Computed values

| Formula | Space group | Theory | Remark | Result |
|---|---|---|---|---|
| dihafnium sulfide | #164 | HSE | - | electronic DOS in a window of about ±0.4 eV centered on the Fermi energy 0.225 states/eV per atom |
| Ta₆WMo₅ | #71 | GGA-PBEsol | - | electronic DOS in a window of about ±0.4 eV centered on the Fermi energy 0.724 states/eV per atom; Voigt–Reuss–Hill shear modulus 87.86 GPa; E_VRH 235.9 GPa; ν_VRH 0.342; aggregate compressional wave velocity VP 4.976 km/s; speed of sound (shear waves, polycrystal) 2.436 km/s |
| Cu₂In | #63 | HSE12 | - | electronic DOS in a window of about ±0.4 eV centered on the Fermi energy 0.201 states/eV per atom |
| In₅Al | #65 | r²SCAN+SOC | doubtful | electronic DOS in a window of about ±0.4 eV centered on the Fermi energy 0.451 states/eV per atom |